formula & symmetry & theory & result \\
\hline
Lu2Si2O7 & C2/m & r2SCAN meta-GGA & per-atom electron population of the occupied O(2p) states 5.1; oxygen 2p band centre (filled states only, valence band top at zero) -2.40 eV \\
CuAu6 & R-3m & r2SCAN meta-GGA & calculated band gap with SOC 0.00 eV \\